NaMg₂AlSe₂S₂ (No. 42) by HSE06 → computed band gap 3.86 eV